Relaxed structures from a DFT study of interstitial H near the interface of GeO2 on Ge(001)

They can include metastable forms and reference structures, such as a clean host or a free molecule. Learned potentials proposed many of the starting structures, and made any amorphous part.

A periodic cell (Ge124H7O63, charge +1), relaxed in r2SCAN:
194
Lattice="11.3532 0 0 0 11.3532 0 0.4811 -0.3806 28.5721" pbc="T T T"
O 1.258 0.84 0.001
H 4.33 9.295 0.046
O 4.999 4.823 0.109
H 11.264 11.084 0.165
O 5.791 0.545 0.555
O 3.124 2.769 0.771
O 8.658 8.281 0.787
H 11.17 5.396 0.997
Ge 7.2 1.363 1.286
Ge 2.042 7.422 1.273
Ge 1.962 1.61 1.479
Ge 4.25 3.982 1.478
Ge 10.189 4.348 1.517
Ge 3.87 9.165 1.48
Ge 9.791 9.455 1.491
Ge 7.485 7.127 1.614
Ge 2.941 5.602 2.731
Ge 0.251 8.349 2.727
Ge 3.073 11.158 2.735
Ge 8.58 11.226 2.688
Ge 0.172 2.744 2.766
Ge 5.902 2.774 2.812
Ge 5.753 8.345 2.832
Ge 8.75 5.597 3.001
Ge 10.081 1.264 4.118
Ge 4.505 1.245 4.173
Ge 1.558 4.183 4.201
Ge 7.187 9.834 4.185
Ge 1.55 9.872 4.189
Ge 7.259 4.165 4.291
Ge 4.41 6.886 4.252
Ge 10.211 7.014 4.295
Ge 3.029 2.713 5.543
Ge 8.703 2.694 5.605
Ge 2.988 8.397 5.589
Ge 8.683 8.444 5.588
Ge 0.119 11.244 5.613
Ge 5.819 5.531 5.704
Ge 0.209 5.559 5.704
Ge 5.864 11.243 5.674
Ge 1.578 1.325 6.983
Ge 10.102 4.125 7.048
Ge 7.271 7.01 7.019
Ge 4.412 9.806 7.031
Ge 7.293 1.304 7.068
Ge 4.404 4.094 7.072
Ge 1.618 6.991 7.082
Ge 10.072 9.835 7.062
Ge 2.984 -0.105 8.407
Ge 8.672 5.573 8.423
Ge 8.683 -0.105 8.507
Ge 0.184 2.72 8.454
Ge 5.851 2.704 8.473
Ge 3.017 5.553 8.494
Ge 0.154 8.399 8.458
Ge 5.848 8.405 8.456
Ge 1.593 9.827 9.844
Ge 4.397 1.29 9.858
Ge 10.13 1.312 9.899
Ge 1.581 4.132 9.904
Ge 7.266 4.169 9.852
Ge 4.454 6.979 9.895
Ge 10.078 6.971 9.871
Ge 7.244 9.824 9.907
Ge 0.201 -0.135 11.288
Ge 5.779 -0.121 11.295
Ge 3.019 2.71 11.313
Ge 8.705 2.784 11.259
Ge 5.853 5.543 11.309
Ge 11.496 5.559 11.291
Ge 3.022 8.431 11.271
Ge 8.667 8.388 11.306
Ge 7.201 1.393 12.588
Ge 1.587 7.004 12.647
Ge 1.628 1.25 12.729
Ge 4.422 4.148 12.747
Ge 7.241 6.966 12.736
Ge 10.13 9.804 12.693
Ge 10.104 4.156 12.755
Ge 4.385 9.829 12.78
Ge 8.627 -0.038 13.894
Ge 11.57 2.679 14.092
Ge 2.965 5.6 14.093
Ge 11.582 8.379 14.136
Ge 5.848 2.722 14.159
Ge 8.684 5.601 14.174
Ge 5.787 8.364 14.156
Ge 2.993 -0.122 14.285
Ge 7.316 9.86 15.322
Ge 10.063 1.242 15.38
Ge 1.624 4.117 15.498
Ge 7.259 4.169 15.577
Ge 4.276 7.017 15.624
Ge 10.183 6.962 15.584
Ge 4.518 1.262 15.667
Ge 1.555 9.768 15.733
Ge 9.169 8.95 16.584
Ge 10.896 10.768 16.738
Ge 8.94 2.874 16.786
Ge 3.329 3.038 16.927
Ge 11.351 5.253 16.908
Ge 5.64 5.462 16.898
Ge 6.024 11.124 16.909
O 10.095 4.082 17.329
Ge 2.949 8.387 17.285
O 4.497 4.246 17.531
H 6.908 0.614 17.825
O 6.365 6.447 18.199
O 8.402 8.842 18.195
O 8.454 2.148 18.336
H 0.588 5.595 18.255
O 10.837 0.162 18.367
O 2.5 2.499 18.403
Ge 4.689 9.728 18.394
O 2.098 7.384 18.562
O 3.943 -0.251 19.243
O 10.665 7.472 19.332
O 6.745 3.921 19.558
Ge 9.203 8.405 19.68
O 5.495 8.761 19.657
O 1.134 9.687 19.651
Ge 8.243 3.02 19.825
Ge 6.357 7.243 19.761
Ge 0.958 7.953 19.777
Ge 11.127 10.763 19.907
Ge 2.618 3.004 20.068
O 9.644 3.985 20.194
O 3.84 4.231 20.276
O 1.135 3.787 20.528
O 7.957 7.491 20.472
O 9.758 9.841 20.53
Ge 5.506 4.433 20.708
Ge 3.965 0.245 20.903
O 11.626 0.665 20.981
O 5.665 6.154 20.967
O 2.923 1.624 21.093
O 8.023 1.913 21.159
Ge 10.951 3.86 21.34
O 5.602 0.653 21.37
O 1.231 7.525 21.456
O 3.453 10.257 21.891
Ge 6.547 1.922 22.099
O 5.846 3.525 22.166
O 10.845 5.37 22.18
O 10.688 2.663 22.585
O 5.648 8.442 22.556
Ge 11.327 1.044 22.655
Ge 0.403 6.708 22.773
Ge 4.38 9.519 23.163
O 10.217 -0.142 23.258
O 10.447 7.565 23.63
O 1.36 0.994 23.727
O 6.948 1.556 23.744
O 3.477 2.838 23.702
O 7.681 6.429 23.652
Ge 6.09 7.184 23.719
O 4.648 6.146 23.927
O 1.677 6.258 23.894
H 3.956 3.595 24.061
O 3.19 8.635 24.091
O 4.974 10.827 24.171
Ge 3.169 6.943 24.521
O 7.899 10.385 24.53
Ge 6.521 0.114 24.615
Ge 2.115 2.287 24.628
Ge 9.206 6.711 24.567
Ge 9.475 -0.229 24.837
O 0.981 3.591 24.844
O 9.98 5.227 25.096
O 6.005 8.226 25.145
H 9.442 1.086 25.585
O 10.253 9.859 25.777
Ge 11.212 4.324 25.947
O 8.705 7.597 26.008
O 2.71 1.65 26.16
O 6.419 0.66 26.279
O 3.077 6.728 26.264
O 1.674 10.308 26.311
Ge 7.062 7.986 26.495
O 10.397 3.001 26.777
Ge 11.584 9.462 26.752
O 0.456 7.766 26.872
Ge 2.656 0.186 27.071
O 0.809 5.145 27.182
O 6.365 6.58 27.258
Ge 1.735 6.632 27.406
O 4.176 10.778 27.445
O 6.886 9.426 27.48
Ge 5.931 10.915 27.531
O 8.1 4.306 27.644
Ge 9.365 3.209 28.196
Ge 6.947 5.397 28.414
O 8.653 1.61 28.508
O 11.132 9.953 28.498

A periodic cell (Ge124H7O63, charge -1), relaxed in r2SCAN:
194
Lattice="11.3532 0 0 0 11.3532 0 0.4811 -0.3806 28.5721" pbc="T T T"
O 1.36 0.912 -0.001
O 5.082 4.713 0.113
H 4.248 9.382 0.079
O 5.791 0.628 0.562
O 3.168 2.776 0.836
O 8.567 8.199 0.76
O 7.594 2.989 0.909
H 11.291 5.316 1.026
Ge 10.226 4.23 1.271
Ge 2.025 7.44 1.308
Ge 9.725 9.463 1.29
Ge 1.985 1.611 1.494
Ge 4.307 3.968 1.522
Ge 3.865 9.155 1.524
Ge 7.028 1.469 1.562
Ge 7.485 6.996 1.59
Ge 8.576 11.208 2.621
Ge 0.156 2.738 2.717
Ge 2.946 5.602 2.715
Ge 0.15 8.367 2.658
Ge 5.766 8.271 2.807
Ge 3.029 11.137 2.772
Ge 8.801 5.433 2.879
Ge 5.706 2.709 3.086
Ge 10.065 1.249 4.076
Ge 7.17 9.83 4.13
Ge 1.528 4.169 4.17
Ge 10.154 6.952 4.208
Ge 1.475 9.837 4.166
Ge 4.33 1.188 4.344
Ge 7.254 4.145 4.288
Ge 4.391 6.877 4.257
Ge 8.651 8.41 5.53
Ge 2.911 2.712 5.623
Ge 8.687 2.666 5.591
Ge 2.945 8.384 5.573
Ge 11.429 11.232 5.598
Ge 5.818 5.525 5.699
Ge 0.178 5.56 5.661
Ge 5.835 11.19 5.683
Ge 1.491 1.306 7.028
Ge 10.083 4.114 7.024
Ge 7.246 7.014 7.012
Ge 4.375 9.775 7.036
Ge 10.036 9.799 7.027
Ge 7.274 1.275 7.053
Ge 4.385 4.085 7.064
Ge 1.587 6.969 7.065
Ge 8.653 5.565 8.402
Ge 11.483 8.385 8.44
Ge 2.954 11.239 8.404
Ge 5.834 2.686 8.458
Ge 11.478 2.716 8.479
Ge 2.997 5.542 8.484
Ge 5.818 8.388 8.462
Ge 8.661 11.218 8.491
Ge 4.375 1.281 9.848
Ge 7.248 4.158 9.834
Ge 1.568 9.812 9.835
Ge 10.086 1.293 9.904
Ge 1.56 4.122 9.898
Ge 4.427 6.963 9.896
Ge 10.058 6.96 9.858
Ge 7.219 9.812 9.902
Ge 5.759 -0.125 11.288
Ge 11.536 -0.141 11.281
Ge 3.004 2.705 11.308
Ge 8.676 2.776 11.258
Ge 5.838 5.53 11.3
Ge 11.481 5.556 11.284
Ge 3.001 8.424 11.268
Ge 8.651 8.378 11.3
Ge 7.176 1.39 12.586
Ge 1.569 7 12.646
Ge 1.612 1.246 12.723
Ge 4.409 4.144 12.743
Ge 10.09 4.15 12.745
Ge 7.225 6.956 12.729
Ge 10.116 9.799 12.684
Ge 4.369 9.825 12.773
Ge 8.615 -0.038 13.882
Ge 11.56 2.681 14.088
Ge 2.957 5.603 14.091
Ge 5.776 8.362 14.148
Ge 11.572 8.382 14.135
Ge 5.837 2.723 14.159
Ge 8.673 5.596 14.168
Ge 2.984 -0.121 14.28
Ge 7.313 9.855 15.309
Ge 10.051 1.242 15.37
Ge 1.622 4.116 15.497
Ge 7.256 4.165 15.579
Ge 4.267 7.024 15.625
Ge 10.171 6.962 15.575
Ge 4.511 1.264 15.66
Ge 1.553 9.772 15.732
Ge 9.165 8.951 16.578
Ge 10.889 10.77 16.723
Ge 8.943 2.875 16.795
Ge 6.036 -0.218 16.891
Ge 3.336 3.043 16.924
Ge 11.353 5.265 16.898
Ge 5.643 5.472 16.89
O 10.102 4.088 17.319
Ge 2.962 8.415 17.294
O 4.501 4.256 17.528
H 6.928 0.635 17.792
H 0.581 5.638 18.242
O 6.377 6.475 18.174
O 8.41 8.858 18.195
O 10.811 0.184 18.339
O 8.478 2.167 18.358
O 2.523 2.496 18.402
Ge 4.718 9.751 18.394
O 2.113 7.446 18.596
O 3.996 -0.222 19.247
O 10.7 7.536 19.337
O 6.803 3.964 19.572
O 5.535 8.784 19.649
Ge 6.381 7.256 19.746
Ge 9.221 8.439 19.683
O 1.134 9.775 19.661
Ge 8.298 3.059 19.843
Ge 0.981 8.038 19.81
Ge 11.109 10.835 19.903
Ge 2.648 2.996 20.07
O 9.7 4.033 20.176
O 3.904 4.185 20.285
O 1.183 3.822 20.497
O 7.985 7.492 20.455
O 9.747 9.892 20.517
Ge 5.556 4.45 20.725
Ge 4.027 0.278 20.91
O 11.562 0.79 20.93
O 5.655 6.181 20.934
O 2.906 1.599 21.078
O 8.092 1.971 21.191
O 5.654 0.775 21.31
Ge 11.01 3.946 21.33
O 1.274 7.649 21.485
O 3.571 10.268 21.883
Ge 6.616 1.97 22.137
O 10.935 5.495 22.077
O 5.935 3.587 22.2
Ge 11.324 1.133 22.634
O 10.745 2.78 22.596
O 5.753 8.466 22.609
Ge 0.439 6.811 22.799
O 10.179 -0.04 23.174
Ge 4.484 9.556 23.184
O 10.437 7.67 23.553
O 1.356 1.035 23.692
O 3.581 2.74 23.672
O 7.744 6.47 23.722
O 7.033 1.579 23.765
Ge 6.16 7.23 23.815
O 1.724 6.374 23.907
H 4.027 3.537 23.984
O 4.696 6.214 23.969
O 3.273 8.713 24.109
O 5.094 10.893 24.13
O 7.998 10.378 24.524
Ge 6.643 0.122 24.645
Ge 2.178 2.288 24.61
Ge 9.29 6.802 24.606
Ge 3.22 7.028 24.569
Ge 9.602 -0.27 24.818
O 1.186 3.704 24.793
O 10.228 5.384 24.997
O 6.078 8.269 25.233
O 10.507 9.794 25.548
H 9.593 1.018 25.612
Ge 11.361 4.388 25.912
O 2.751 1.581 26.105
O 8.775 7.657 26.057
O 6.567 0.646 26.31
O 3.147 6.841 26.303
O 1.715 10.219 26.459
O 10.522 3.08 26.632
Ge 7.124 7.976 26.598
O 0.479 7.765 26.933
Ge 11.545 9.48 26.893
Ge 2.692 0.156 27.094
O 0.986 5.155 27.162
O 6.446 6.535 27.295
O 4.262 10.772 27.344
O 8.215 4.303 27.424
Ge 1.789 6.69 27.438
H 9.096 1.487 27.587
O 6.93 9.424 27.571
Ge 5.993 10.931 27.565
Ge 9.27 2.953 28.012
Ge 7.056 5.24 28.357
O 10.78 9.937 28.407

A periodic cell (Ge124H7O63, charge -1), relaxed in r2SCAN:
194
Lattice="11.3532 0 0 0 11.3532 0 0.4811 -0.3806 28.5721" pbc="T T T"
H 4.324 9.26 0.06
O 5.029 4.919 0.184
O 5.78 0.575 0.607
O 3.173 2.856 0.843
O 8.705 8.382 0.942
H 11.132 5.428 1.046
Ge 2.002 7.433 1.312
Ge 10.068 9.851 1.308
Ge 7.2 1.365 1.356
Ge 1.954 1.669 1.412
Ge 4.287 4.058 1.545
Ge 3.848 9.155 1.493
H 11.244 10.965 1.55
Ge 10.17 4.362 1.565
Ge 7.568 7.248 1.638
Ge 0.142 8.37 2.654
Ge 3.01 11.171 2.682
Ge 8.572 11.181 2.678
Ge 0.166 2.735 2.764
Ge 2.924 5.636 2.769
Ge 5.738 8.339 2.844
Ge 5.899 2.792 2.852
Ge 8.706 5.612 3.025
Ge 4.459 1.243 4.146
Ge 10.033 1.267 4.095
Ge 1.499 9.846 4.131
Ge 1.532 4.188 4.202
Ge 7.154 9.856 4.177
Ge 7.25 4.173 4.327
Ge 4.389 6.916 4.28
Ge 10.208 7.017 4.274
Ge 3.006 2.716 5.534
Ge 8.701 2.699 5.617
Ge 2.951 8.429 5.583
Ge 8.666 8.45 5.559
Ge 0.098 11.247 5.569
Ge 5.798 5.546 5.716
Ge 0.186 5.569 5.702
Ge 5.828 11.252 5.661
Ge 1.55 1.319 6.961
Ge 7.263 7.027 7.011
Ge 4.387 9.82 7.028
Ge 10.055 9.841 7.035
Ge 7.268 1.308 7.056
Ge 4.382 4.095 7.066
Ge 10.091 4.134 7.054
Ge 1.599 7 7.073
Ge 2.958 -0.096 8.398
Ge 0.172 2.717 8.445
Ge 8.656 5.582 8.418
Ge 5.831 8.414 8.445
Ge 11.485 8.407 8.444
Ge 8.664 -0.106 8.487
Ge 5.834 2.708 8.466
Ge 2.998 5.558 8.484
Ge 4.378 1.293 9.847
Ge 7.252 4.172 9.842
Ge 1.574 9.828 9.833
Ge 10.114 1.308 9.883
Ge 1.567 4.132 9.894
Ge 4.44 6.981 9.882
Ge 10.063 6.978 9.864
Ge 7.23 9.825 9.896
Ge 8.694 2.782 11.243
Ge 5.762 -0.121 11.281
Ge 11.537 -0.136 11.278
Ge 3.007 2.713 11.306
Ge 5.839 5.545 11.298
Ge 11.482 5.561 11.28
Ge 3.007 8.43 11.258
Ge 8.653 8.39 11.301
Ge 7.192 1.387 12.568
Ge 1.578 7 12.638
Ge 1.614 1.25 12.718
Ge 4.415 4.147 12.738
Ge 10.092 4.153 12.741
Ge 7.225 6.965 12.727
Ge 10.12 9.802 12.686
Ge 4.371 9.826 12.768
Ge 8.613 -0.042 13.882
Ge 5.85 2.716 14.14
Ge 11.559 2.678 14.083
Ge 2.956 5.595 14.086
Ge 5.77 8.362 14.149
Ge 11.576 8.378 14.13
Ge 8.669 5.595 14.159
Ge 2.982 -0.124 14.274
Ge 7.31 9.85 15.311
Ge 10.053 1.235 15.365
Ge 1.623 4.106 15.493
Ge 4.523 1.255 15.644
Ge 7.257 4.156 15.568
Ge 10.174 6.95 15.563
Ge 4.263 7.009 15.621
Ge 1.551 9.768 15.732
Ge 9.158 8.928 16.572
Ge 10.874 10.751 16.718
Ge 8.947 2.87 16.784
Ge 3.34 3.022 16.909
Ge 11.353 5.256 16.892
Ge 5.633 5.447 16.88
Ge 6.028 11.12 16.898
O 10.114 4.067 17.326
Ge 2.951 8.396 17.287
O 4.478 4.251 17.534
H 6.914 0.615 17.808
H 0.584 5.644 18.23
O 6.395 6.421 18.168
O 8.403 8.812 18.188
O 10.753 0.15 18.338
O 8.459 2.143 18.333
O 2.552 2.413 18.374
Ge 4.713 9.708 18.385
O 2.1 7.454 18.608
O 3.958 11.056 19.252
O 10.693 7.507 19.354
O 6.712 3.872 19.549
O 5.52 8.725 19.638
Ge 6.358 7.194 19.742
Ge 9.195 8.383 19.683
O 1.087 9.778 19.691
Ge 8.231 3.011 19.823
Ge 0.967 8.037 19.824
Ge 11.033 10.805 19.905
Ge 2.596 2.914 20.046
O 9.596 4.034 20.168
O 3.826 4.121 20.313
O 1.091 3.72 20.368
O 7.961 7.431 20.452
O 9.692 9.841 20.529
Ge 5.49 4.38 20.718
Ge 3.966 0.202 20.913
O 11.409 0.777 20.937
O 5.616 6.111 20.913
O 2.818 1.506 21.051
O 8.042 1.907 21.162
O 5.589 0.716 21.311
Ge 10.959 3.923 21.254
O 1.275 7.653 21.5
O 3.521 10.193 21.896
O 10.945 5.483 21.979
Ge 6.574 1.902 22.122
O 5.887 3.518 22.191
Ge 11.162 1.143 22.629
O 10.705 2.823 22.574
O 5.705 8.381 22.588
Ge 0.462 6.742 22.774
O 9.906 0.124 23.215
Ge 4.443 9.469 23.187
O 3.329 2.833 23.534
O 10.466 7.541 23.595
O 1.21 0.961 23.657
O 7.732 6.413 23.729
O 6.984 1.505 23.751
O 1.743 6.225 23.85
Ge 6.143 7.167 23.808
H 3.87 3.519 23.944
O 4.702 6.128 23.982
O 3.247 8.604 24.123
O 5.049 10.813 24.126
Ge 2.067 2.196 24.559
Ge 9.271 6.73 24.622
Ge 3.206 6.911 24.565
Ge 6.578 0.076 24.667
O 7.941 10.328 24.657
Ge 9.547 -0.297 24.886
O 0.982 3.509 24.92
O 10.066 5.244 25.104
O 6.061 8.25 25.192
O 10.676 9.803 25.299
H 9.538 0.883 25.834
O 2.848 1.407 25.902
Ge 11.233 4.292 26.012
O 8.79 7.701 26.011
O 6.42 0.67 26.303
O 3.097 6.646 26.287
Ge 7.138 8.036 26.546
O 1.756 10.088 26.583
O 10.355 2.998 26.809
O 0.474 7.681 26.768
Ge 11.507 9.398 26.771
Ge 2.66 0.13 27.068
O 0.859 5.082 27.233
O 6.462 6.593 27.243
Ge 1.727 6.621 27.425
O 6.915 9.462 27.527
O 4.206 10.784 27.496
Ge 5.945 10.942 27.584
O 8.115 4.345 27.694
O 10.509 9.841 28.111
Ge 9.351 3.22 28.25
O 1.781 0.79 28.423
Ge 7.002 5.469 28.489
O 8.597 1.649 28.557

A periodic cell (Ge124H7O63, charge -1), relaxed in r2SCAN:
194
Lattice="11.3532 0 0 0 11.3532 0 0.4811 -0.3806 28.5721" pbc="T T T"
O 5.034 4.759 0.125
H 4.34 9.339 0.089
O 5.89 0.555 0.588
O 8.552 8.168 0.841
O 3.176 2.81 0.865
H 11.194 5.421 1.069
Ge 7.284 1.356 1.35
Ge 2.011 7.441 1.253
Ge 9.743 9.431 1.314
Ge 2.007 1.594 1.441
Ge 4.293 4.01 1.548
Ge 10.21 4.354 1.544
Ge 3.854 9.153 1.508
Ge 7.434 7.068 1.709
Ge 0.193 2.706 2.742
Ge 2.936 5.641 2.733
Ge 0.199 8.386 2.66
Ge 8.625 11.139 2.696
Ge 3.071 11.155 2.751
Ge 5.938 2.761 2.852
Ge 5.726 8.341 2.883
Ge 8.757 5.565 3.055
Ge 10.078 1.241 4.107
Ge 4.506 1.239 4.187
Ge 1.559 4.175 4.179
Ge 7.176 9.849 4.202
Ge 1.515 9.861 4.169
Ge 7.269 4.144 4.343
Ge 4.384 6.89 4.29
Ge 10.229 7.038 4.277
Ge 3.028 2.717 5.54
Ge 8.719 2.667 5.623
Ge 2.955 8.406 5.597
Ge 8.68 8.443 5.582
Ge 0.121 11.246 5.612
Ge 5.816 5.534 5.721
Ge 0.209 5.559 5.686
Ge 5.852 11.236 5.696
Ge 1.579 1.324 6.981
Ge 10.111 4.123 7.043
Ge 7.275 7.014 7.023
Ge 4.395 9.803 7.039
Ge 7.296 1.29 7.081
Ge 4.403 4.089 7.078
Ge 1.608 6.981 7.086
Ge 10.072 9.832 7.058
Ge 2.979 -0.104 8.413
Ge 8.676 5.568 8.419
Ge 0.191 2.721 8.454
Ge 5.855 2.699 8.476
Ge 3.017 5.549 8.496
Ge 0.148 8.393 8.459
Ge 5.845 8.403 8.456
Ge 8.687 11.236 8.514
Ge 7.27 4.165 9.849
Ge 1.591 9.821 9.843
Ge 4.398 1.286 9.858
Ge 10.136 1.308 9.896
Ge 1.584 4.129 9.907
Ge 4.456 6.974 9.895
Ge 10.076 6.966 9.871
Ge 7.243 9.817 9.909
Ge 0.204 -0.138 11.288
Ge 5.779 -0.126 11.294
Ge 3.023 2.707 11.313
Ge 8.712 2.78 11.255
Ge 5.858 5.538 11.307
Ge 11.499 5.558 11.292
Ge 3.023 8.426 11.27
Ge 8.667 8.38 11.308
Ge 7.207 1.388 12.578
Ge 1.591 7 12.649
Ge 1.633 1.246 12.729
Ge 4.427 4.143 12.744
Ge 7.242 6.96 12.737
Ge 10.135 9.797 12.688
Ge 10.109 4.153 12.753
Ge 4.387 9.824 12.778
Ge 8.63 -0.045 13.883
Ge 5.859 2.716 14.149
Ge 11.577 2.678 14.091
Ge 2.971 5.594 14.093
Ge 11.588 8.379 14.139
Ge 8.69 5.598 14.172
Ge 5.787 8.358 14.155
Ge 2.999 -0.126 14.284
Ge 7.325 9.851 15.311
Ge 10.068 1.233 15.365
Ge 1.636 4.109 15.502
Ge 7.266 4.163 15.57
Ge 4.277 7.012 15.627
Ge 10.189 6.957 15.582
Ge 4.535 1.253 15.655
Ge 1.562 9.77 15.739
Ge 9.173 8.943 16.581
Ge 10.895 10.765 16.733
Ge 8.948 2.864 16.772
Ge 3.352 3.023 16.916
Ge 11.362 5.251 16.906
Ge 5.649 5.456 16.89
Ge 6.038 11.112 16.901
O 10.11 4.069 17.305
Ge 2.955 8.39 17.291
O 4.505 4.244 17.524
H 6.921 0.604 17.816
O 6.385 6.446 18.179
O 8.395 8.842 18.185
O 10.801 0.179 18.346
O 8.454 2.137 18.316
H 0.583 5.606 18.257
O 2.55 2.443 18.385
Ge 4.712 9.712 18.389
O 2.096 7.425 18.586
O 3.965 11.083 19.228
O 10.678 7.515 19.309
O 6.771 3.913 19.552
O 1.112 9.753 19.641
Ge 9.202 8.414 19.675
O 5.515 8.742 19.652
Ge 8.267 3.006 19.812
Ge 6.367 7.217 19.757
Ge 0.956 8.017 19.796
Ge 11.091 10.814 19.907
Ge 2.636 2.951 20.055
O 9.674 3.97 20.138
O 3.876 4.157 20.275
O 1.148 3.757 20.429
O 7.972 7.467 20.454
O 9.73 9.865 20.51
Ge 5.533 4.397 20.715
Ge 3.999 0.228 20.892
O 11.541 0.756 20.948
O 5.648 6.126 20.935
O 2.895 1.559 21.068
O 8.07 1.906 21.149
O 5.635 0.703 21.278
Ge 10.989 3.884 21.285
O 1.22 7.636 21.476
O 3.524 10.227 21.865
O 10.912 5.446 21.996
Ge 6.6 1.897 22.105
O 5.904 3.51 22.176
Ge 11.249 1.091 22.649
O 10.736 2.761 22.589
O 5.672 8.401 22.606
Ge 11.731 6.758 22.759
O 10.062 -0.046 23.145
Ge 4.418 9.51 23.178
O 10.338 7.554 23.505
O 3.387 2.819 23.631
O 1.266 0.98 23.725
O 7.012 1.495 23.727
O 7.641 6.397 23.713
Ge 6.066 7.174 23.822
O 1.637 6.307 23.885
H 3.869 3.566 24.006
O 4.597 6.172 24.004
O 3.183 8.667 24.066
O 5.042 10.841 24.127
O 7.924 10.24 24.46
Ge 6.62 0.038 24.608
Ge 2.1 2.217 24.649
Ge 9.202 6.714 24.575
Ge 3.112 6.998 24.57
Ge 9.552 10.912 24.796
O 1.071 3.589 24.978
O 10.065 5.238 24.98
O 6.003 8.224 25.236
O 10.5 9.609 25.42
H 9.441 0.818 25.633
O 2.829 1.455 26.036
Ge 11.233 4.375 25.975
O 8.713 7.541 26.042
O 6.599 0.614 26.261
O 2.964 6.803 26.294
Ge 7.097 7.973 26.568
O 1.966 9.933 26.557
H 11.392 0.096 26.828
O 10.391 3.058 26.782
Ge 11.512 9.888 26.89
Ge 2.757 0.031 27.048
O 11.687 8.032 27.137
O 0.703 5.312 27.203
O 6.364 6.595 27.346
Ge 1.569 6.863 27.402
O 4.357 10.797 27.45
O 7.003 9.419 27.538
Ge 6.077 10.927 27.555
O 8.144 4.376 27.665
Ge 9.389 3.251 28.214
O 1.912 0.531 28.514
Ge 6.949 5.386 28.476
O 10.633 10.005 28.506
O 8.645 1.685 28.555
